With r2SCAN meta-GGA, we obtain for H at the coincidence boundary between Cu (111) and W (110) (one solute atom per 1.11 nm², with W strained -0.3% and -2.3% to fit a 10:8 surface-cell match at 5.3° rotation) (remark: not checked against measurements; an idealized interface, with no sites tried inside the W) a segregation energy from interstitial solution in bulk copper to the energetically most favourable site (negative if bound) of -0.30 eV.